DFT results

[r²SCAN] Cu in Fm-3m, interstitial-substitutional H-S pair (S on the Cu site), 108-site supercell, pair separation 4.00 Å, 1 common host neighbor, H coordinated by 6 Cu: S off-site displacement = 0.05 angstrom